According to r2SCAN, Ti on Al's site next to Zr on Al's site in wurtzite AlN [P63mc] (charge -2) has a net atomic charge from Bader analysis for one N atom 1.6 Å from the center of the defect of -2.13 e, a net atomic charge from Bader analysis for one N atom 2.0 Å from the center of the defect of -2.35 e, a ⟨q_Bader⟩ over 2 Al atoms at 2.7 Å from the defect centre of 2.38 e, a ⟨q_Bader⟩ over 2 N atoms at 2.8 Å from the defect centre of -2.31 e, a ⟨q_Bader⟩ over 2 Al atoms at 2.9 Å from the defect centre of 2.39 e and a net atomic charge from Bader analysis for one N atom 2.9 Å from the center of the defect of -2.30 e.